First-principles data

When the band of the torsion of OH bonded to Si (one mode per cell) at the reacting site after the step O-H* + SiPh(OMe)3 → O-SiPh(OMe)2* + MeOH on α-cristobalite SiO₂(101) surface with 4.9 single silanol groups per nm² (1.6 nm² supercell) is calculated with r2SCAN+rVV10 (remark: such values missed their lab check in r2SCAN+rVV10; the product may have lower forms), the harmonic wavenumber is 829 1/cm.
We ran r2SCAN+rVV10 on a loss peak (mostly the scissor of NH2 bonded to Si) in the infrared difference spectrum (after less before, reacting groups only, field normal to the surface, 20 cm-1 line width) of the step N-H* + RuCp2 → N-Ru(C5H5)* + CpH on β-Si3N4(0001) with 6.0 NH2 and 6.0 NH per nm² (1.5 nm² cell) (remark: such values missed their lab check in r2SCAN+rVV10; the product may have lower forms) and found that its harmonic wavenumber is 1532 1/cm.
We ran RPBE at r2SCAN's lattice on the N_O–Si_Y pair in cubic yttrium(III) oxide (space group Ia-3, #206) (charge +4, C1 symmetry, local vibrational mode: the 2nd highest of 6) (remark: its lab check passed, but had no case like this) and found that its harmonic wavenumber is 928 1/cm.
We ran PBEsol on the band of the symmetric Mo-O stretch of O bonded to Mo (one mode per cell) at the reacting site after the step Ge-H* + MoO2Cl2 → Ge-MoO2Cl* + HCl on H/Ge(111) at 1 ML coverage (one H atop each surface Ge) (1.2 nm² supercell) (remark: the product may have lower forms) and found that its harmonic wavenumber is 992 1/cm.